Computed values

formula, symmetry, case, functional, density of states within about 0.2 eV of the Fermi level [states/eV per atom], energy relative to the unstrained cell [meV/atom], "uniaxial stress, positive in tension [GPa]"
Pt8Al, I4/mmm, -3% uniaxial strain along [001], r²SCAN, 0.869, 5.509, -3.717